DFT results

Within DFT (r2SCAN), a two-dimensional (2D) nanosheet of molybdenum diselenide is found to have a VBM depth below vacuum of 5.58 eV.

Within AM05, a two-dimensional (2D) nanosheet of lead(II) oxide is found to have a VBM depth below vacuum of 4.18 eV.

Within DFT (PBEsol), a two-dimensional (2D) nanosheet of RuNiBr6 (remark: doubtful) is found to have a VBM depth below vacuum of 5.79 eV.

A two-dimensional (2D) nanosheet of SnGeSe2 (biaxially strained in plane by +1.2%) was studied in DFT (PBE) (remark: doubtful: the k-points may have missed a band edge, or a crossing of bands), where its VBM depth below vacuum equals 4.93 eV.

Within WC, a two-dimensional (2D) nanosheet of InGaS2 (remark: doubtful) is found to have a VBM depth below vacuum of 6.47 eV.

Within DFT (PBE), a sheet of Sb2Se2Te is found to have a VBM depth below vacuum of 5.53 eV.

A two-dimensional (2D) nanosheet of BiSb5Se3Te6 (-0.75% uniaxial strain along the shortest lattice vector) was studied in DFT (PBEsol) (remark: doubtful: the k-points may have missed a band edge, or a crossing of bands), where its VBM depth below vacuum equals 5.00 eV.

A two-dimensional (2D) nanosheet of Bi2Te2Se was studied in revPBE, where its VBM depth below vacuum equals 5.27 eV.

Within HSE06@PBE, a two-dimensional (2D) nanosheet of GeBi2Te4 (in-plane uniaxial ε = +0.5%, ⊥ shortest lattice translation) (remark: doubtful) is found to have a VBM depth below vacuum of 4.86 eV.

A two-dimensional (2D) nanosheet of GeCrTe3 was studied in MS2, where its VBM depth below vacuum equals 5.03 eV.

Within DFT (PBE), a two-dimensional (2D) nanosheet of ZrPtS2Se2 (in-plane uniaxial ε = +0.75%, ⊥ shortest lattice translation) (remark: doubtful) is found to have a VBM depth below vacuum of 5.36 eV.

Within DFT (PBE), a two-dimensional (2D) nanosheet of HfTiS2Se2 (biaxially strained in plane by +6%) (remark: doubtful) is found to have a VBM depth below vacuum of 6.05 eV.